DFT results

formula  symmetry  system  measured  theory  remark  result
monoclinic NbWS4  P2/m  -  -  rev-vdW-DF2  doubtful: the result may have an error that comes from the set-up or the analysis  reflectance at 589 nm 24.99 %; refractive index at 589 nm 1.785; extinction coefficient at 589 nm 1.327
tetragonal WMoPd4  P4/mmm  [001], [110] shear strain component = +3%  -  r2SCAN+rVV10  -  reflectance at 589 nm 62.56 %; refractive index at 589 nm 2.395; extinction coefficient at 589 nm 3.749; refractive index at 193 nm 1.082; extinction coefficient at 193 nm 2.418
cubic NbPt  Pm-3m  -  -  DFT-PBEsol  -  reflectance at 589 nm 69.56 %; extinction coefficient at 589 nm 3.309; refractive index at 193 nm 1.610
L12 TiPt3  Pm-3m  -  -  WC  -  reflectance at 589 nm 60.91 %; refractive index at 589 nm 5.477; extinction coefficient at 589 nm 3.753; refractive index at 193 nm 1.416; extinction coefficient at 193 nm 1.856
trigonal TiSnPtSe6  P3m1  -  -  r2SCAN+D3(BJ)  -  reflectance at 589 nm 44.48 %; refractive index at 589 nm 3.772; extinction coefficient at 589 nm 2.098; refractive index at 193 nm 2.307; extinction coefficient at 193 nm 2.015
hexagonal Sc3TiN2  P63/mmc  6 GPa  -  DFT-PBEsol  -  reflectance at 589 nm 40.71 %; refractive index at 589 nm 2.612; extinction coefficient at 589 nm 2.139; refractive index at 193 nm 1.823; extinction coefficient at 193 nm 1.616
cubic PbVO3  Pm-3m  -  -  DFT (r2SCAN)  -  reflectance at 589 nm 23.66 %; refractive index at 589 nm 2.869; extinction coefficient at 589 nm 0.254; refractive index at 193 nm 2.069; extinction coefficient at 193 nm 1.743
CeSF  P4/nmm  -  refractive index 2.03 (tetragonal, PbFCl type, least principal value, immersion)  DFT (r2SCAN)  -  reflectance at 589 nm 18.00 %; refractive index at 589 nm 2.472; extinction coefficient at 589 nm 0.058; refractive index at 193 nm 2.740; extinction coefficient at 193 nm 1.198
orthorhombic Hg3CdS2Se2  Cmm2  fixed Hg3ZnS2Se2 cell  -  TM  -  reflectance at 589 nm 28.78 %; refractive index at 589 nm 3.153; extinction coefficient at 589 nm 0.679; refractive index at 193 nm 2.197; extinction coefficient at 193 nm 1.596
TiW2Al6  C222  -  -  OFR2  -  reflectance at 589 nm 46.27 %; refractive index at 589 nm 2.570; extinction coefficient at 589 nm 2.528; refractive index at 193 nm 1.828; extinction coefficient at 193 nm 3.251
Cs2HgF6  Fm-3m  -  -  MS0  -  reflectance at 589 nm 18.80 %; refractive index at 589 nm 2.071; extinction coefficient at 589 nm 0.878; refractive index at 193 nm 1.562; extinction coefficient at 193 nm 0.001
tetragonal Zr4RuN4  I4/m  -  -  DFT (r2SCAN)  -  reflectance at 589 nm 49.35 %; refractive index at 589 nm 3.191; extinction coefficient at 589 nm 2.763; refractive index at 193 nm 2.021; extinction coefficient at 193 nm 1.785
hexagonal Pd3Sn  P63/mmc  -  -  DFT (r2SCAN)  -  reflectance at 589 nm 63.16 %; refractive index at 589 nm 2.526; extinction coefficient at 589 nm 3.872; refractive index at 193 nm 1.508; extinction coefficient at 193 nm 1.686
YAgO3  R-3c  -  -  DFT-PBEsol  doubtful: two programs disagree under PBEsol  reflectance at 589 nm 21.20 %; extinction coefficient at 589 nm 1.057
tetragonal HfZrCN  P4mm  -  -  DFT (r2SCAN)  doubtful: two programs disagree under PBEsol  reflectance at 589 nm 42.84 %; extinction coefficient at 589 nm 2.038
tetragonal Mo3P2  P4/mbm  -  -  LAK  -  reflectance at 589 nm 67.95 %; refractive index at 589 nm 2.652; extinction coefficient at 589 nm 4.445; refractive index at 193 nm 2.281; extinction coefficient at 193 nm 2.302
hexagonal ZrRuSi  P-62m  [1-100], [0001] shear strain component = +1.2%  -  DFT-PBEsol  -  reflectance at 589 nm 56.12 %; refractive index at 589 nm 4.181; extinction coefficient at 589 nm 3.357; refractive index at 193 nm 1.971; extinction coefficient at 193 nm 1.847
tetragonal Cd2Sn2STe3  P4mm  -  -  DFT (r2SCAN)  -  reflectance at 589 nm 46.79 %; refractive index at 193 nm 1.187; extinction coefficient at 193 nm 1.949
orthorhombic MnOs6Al5  Cmmm  -  -  DFT-PBEsol  -  reflectance at 589 nm 49.86 %; refractive index at 589 nm 2.916; extinction coefficient at 589 nm 2.816; refractive index at 193 nm 1.839; extinction coefficient at 193 nm 1.683
monoclinic arsenious sulfide  P21/m  -  As2S3 (amorphous, glass): refractive index 2.4356 (at 1600 nm)  r2SCAN+D4  -  reflectance at 589 nm 49.03 %; refractive index at 193 nm 1.315; extinction coefficient at 193 nm 1.891
tetragonal WMn2Ge  P4/mmm  -  -  SCAN  -  reflectance at 589 nm 61.35 %; refractive index at 589 nm 5.124; extinction coefficient at 589 nm 3.940; refractive index at 193 nm 1.718; extinction coefficient at 193 nm 3.244
tetragonal NiPtCuAl5  P4mm  -  -  DFT-PBEsol  -  reflectance at 589 nm 72.92 %; refractive index at 589 nm 2.447; extinction coefficient at 589 nm 4.926; refractive index at 193 nm 1.099; extinction coefficient at 193 nm 1.953
rhombohedral silver thioaluminate  R3m  -  AgAlS2 (chalcopyrite, I-42d): refractive index 2.3  HSE06+BSE  -  reflectance at 589 nm 23.90 %; refractive index at 589 nm 2.913
columbium  -  biaxial ε_∥ = -1.6%, (110) plane  unstrained Nb (Im-3m): refractive index 2.93 (at 551 nm)  DFT (r2SCAN)  -  reflectance at 589 nm 54.98 %; extinction coefficient at 589 nm 3.256; refractive index at 193 nm 0.857; extinction coefficient at 193 nm 3.031
MgHg3S2Se2  R3m  -  -  DFT (r2SCAN)  -  reflectance at 589 nm 24.74 %; refractive index at 589 nm 2.858; extinction coefficient at 589 nm 0.553; refractive index at 193 nm 2.312; extinction coefficient at 193 nm 1.577
orthorhombic Mo3PtB4  Pmmm  uniaxial strain ε = +1.5% along [100]  -  DFT-PBEsol  -  reflectance at 589 nm 58.57 %; refractive index at 589 nm 3.123; refractive index at 193 nm 1.966
orthorhombic YAsTe  Pnma  [001], [100] shear strain component = +4.5%  -  LAK  doubtful: the cells may differ in a second way, such as a distortion that only some of them made, so their differences needn't come from the stated change  reflectance at 589 nm 39.88 %; refractive index at 589 nm 3.980; extinction coefficient at 589 nm 1.296; refractive index at 193 nm 1.406; extinction coefficient at 193 nm 2.171
orthorhombic POCl3  Pmn21  -  -  GW (G0W0 from HSE06)  -  reflectance at 589 nm 4.183 %; refractive index at 589 nm 1.514; extinction coefficient at 589 nm 0.000; refractive index at 193 nm 1.616; extinction coefficient at 193 nm 0.000
monoclinic Hf2TeOH2Br2  Pm  -  -  MGGAC  -  reflectance at 589 nm 20.78 %; refractive index at 589 nm 2.655; extinction coefficient at 589 nm 0.215; refractive index at 193 nm 2.158; extinction coefficient at 193 nm 1.605
B19 TiPt  -  -  -  WC  -  reflectance at 589 nm 48.83 %; refractive index at 589 nm 3.428; extinction coefficient at 589 nm 2.681; refractive index at 193 nm 1.498; extinction coefficient at 193 nm 2.482
orthorhombic Y2Pt3Pd3  Pmmm  -  -  DFT (r2SCAN)  -  reflectance at 589 nm 53.57 %; refractive index at 589 nm 4.762; extinction coefficient at 589 nm 2.798; refractive index at 193 nm 1.180; extinction coefficient at 193 nm 1.954
ZrCu2Pb  P63/mmc  on the lattice of ZrCu2Sn  -  DFT-PBEsol  -  reflectance at 589 nm 57.55 %; refractive index at 589 nm 4.922; extinction coefficient at 589 nm 3.364; refractive index at 193 nm 1.345; extinction coefficient at 193 nm 2.327